DFT results

Compound & Symmetry & Theory & Bulk modulus B_0 [GPa] \\
\hline
Sr3Cu2AgAs3 & R32 & GGA-PBEsol & 62 \\
rhombohedral ScGdO2 & R-3m, no. 166 & GGA-PBEsol & 119 \\
monoclinic GaAlIn2N3Sb & Cm, no. 8 & GGA-PBEsol & 45 \\
trigonal BiPdBaO6 & P312, no. 149 & SevenNet-0 (machine-learned potential) & 78 \\